Simulation summary

Cu2In (space group I4/mmm, #139) was studied in MACE-MPA-0 (machine-learned potential), where its energy relative to the P63/mmc phase equals -53.83 meV atom⁻¹.

Within MACE-MPA-0 (machine-learned potential), Al3SiCP2N (space group Cm, #8) is found to have a longitudinal sound velocity vl (polycrystalline) of 8.100 km/s, a vt (polycrystal) of 4.329 km/s and a ΘD (elastic) of 584.8 K.